Calculated properties

| compound | space group | method | r2SCAN electron mean free path at room temperature [nm] |
|---|---|---|---|
| BaCu9Au4 | I4/mcm, #140 | phonons alone in r2SCAN, at 300 K | 14.9 |
| FeRh3Be16Al4 | P-43m, #215 | phonons alone in r2SCAN, at 300 K | 13.3 |
| Ti2Rh5Ga | Pbam, #55 | phonons alone in r2SCAN, at 300 K | 4.8 |
| Sc5Co2 | C2/c | phonons alone in r2SCAN, at 300 K | 1.0 |
| MoCoB | Pnma, #62 | phonons alone in r2SCAN, at 300 K | 9.5 |
| Zr2O | Pnnm | phonons alone in r2SCAN, at 300 K | 6.6 |
| Ag3Sn | Pm-3m, #221 | phonons alone in r2SCAN, at 300 K | 12.0 |
| DyCuAl3 | I4mm, #107 | phonons alone in r2SCAN, at 300 K | 16.5 |
| LiMgHfB6 | P-6m2, #187 | phonons alone in r2SCAN, at 300 K | 15.0 |
| Ti4ReOs3 | Im-3m, #229 | phonons alone in r2SCAN, at 300 K | 25.2 |
| Li4Mg2AlSi | P-4m2, #115 | phonons alone in r2SCAN, at 300 K | 19.0 |
| Ca3N | P-3m1, #164 | phonons alone in r2SCAN, at 300 K | 37.8 |